Calculated properties

Calculations on C5H11NNiO7S (P21) with r2SCAN+rVV10 yield a splitting between the top valence band and the next same-spin band of 0.05 eV.

Calculations on CeCs3Pm2S6 (C2/m) with r2SCAN+rVV10 yield a net magnetic moment excluding Pm 4f moments of 1 μB per formula unit and a net magnetisation with the 4f moments on Pm omitted of 0.032 T.

With r2SCAN meta-GGA, we obtain for Ag2La3Pt7 (R-3m) a width of the energy range where the principal components of Re ε differ in sign of 0.00 eV and an average interband ε₂ between 800 and 2500 nm of 44.

Calculations on C3Cr4Mn2Zn3 (C2/c) with r2SCAN meta-GGA yield a ⟨q_Bader⟩(Cr) of 0.99 e, a ⟨q_Bader⟩(Mn) of 0.81 e, a ⟨q_Bader⟩(Zn) of -0.32 e and a ⟨q_Bader⟩(C) of -1.54 e.